First-principles data

formula, symmetry, system, method, result
LiNaAl2S4, "I-4, #82", fixed LiAgAl2S4 cell, r2SCAN meta-GGA, mean distance to the nearest neighbour 2.313 Å; mean distance from the Na site to its 4 nearest neighbours 2.610 Å
NiCu4, "I4/m, #87", fixed TiCu4 cell, r2SCAN meta-GGA, mean distance to the nearest neighbour 2.578 Å; mean distance from the Ni site to its 12 nearest neighbours 2.588 Å